Simulation summary

## zinc-blende gallium phosphide in #216, phosphorus-site tellurium (Te_P), charge +1, atom: P with 4 Ga at 2.33 to 2.37 Å, 3.9 Å from the defect
PBEsol ΔSCF on r2SCAN geometries results
remark: such values missed their lab check, which had only other elements; one k-point can split like atoms by about 0.3 eV
EB(P 2p) − EB(P 2p, perfect crystal): 0.32 eV